Computed values

Compound & Symmetry & Theory & Calculated E_g [eV] \\
\hline
ZrGeO4 & No. 65 & DFT-PBE & 1.31 \\